DFT results

According to DFT (r2SCAN), Ar bound to the Mo vacancy in orthorhombic molybdenum mononitride [Pnma] (remark: not checked against measurements; the small cell strains the interstitial, raising its energy) has a log10 of the vacancies per host atom needed to trap half of the Ar (100 °C) of -72.9, a log10 of the vacancies per host atom needed to trap half of the Ar (400 °C) of -40.4 and a log10 of the vacancies per host atom needed to trap half of the Ar (800 °C) of -25.3.